DFT results

Task: estimate the r2SCAN shifted to the HSE06 gap + SOC result for orthorhombic NpNa2CsO5 (space group Immm).
Answer: calculated onset energy in excess of the band gap Eg 0.27 eV, absorption threshold for vertical transitions at α = 10 μm⁻¹ 4.13 eV, absorption coefficient at 589 nm from direct transitions 0.00 per μm and ideal PCE at 0.5 μm absorber thickness (direct transitions only) 5.5 %

Q: What does DFT-r2SCAN give for triclinic Al2ScB28 (space group P1)?
A: The Sc 3d orbital occupancy per atom is 1.6, the normalized first moment of the occupied Sc 3d projected density of states about the VBM is -4.00 eV, the Al 3p orbital occupancy per atom is 1.3, the normalized first moment of the occupied Al 3p projected density of states about the VBM is -8.30 eV, the B 2p orbital occupancy per atom is 2.4 and the normalized first moment of the occupied B 2p projected density of states about the VBM is -5.77 eV.